* Hf₆Sn₂As in P6̄2m, no. 189: HSEsol density of states within about 0.2 eV of the Fermi level 0.269 states/eV per atom